L21 MnRu2Sb: calculated and measured properties

Lattice constant a: experiment: 6.2 Å (L2_1); 6.201 Å (L21, 298 K) | calculated: r²SCAN 6.204 Å; GGA-PBEsol 6.161 Å